hybrid DFT (HSE06) predicts that Ag3Y2CsTe5 (Cmcm, #63) has a computed minimum direct energy gap of 1.85 eV and a computed band gap with SOC of 1.54 eV. DFT (r2SCAN) predicts that Nb3YO6 (P6_322, #182) has a ρ_calc of 5.94 g/cm3 and an E_coh of 7.01 eV per atom.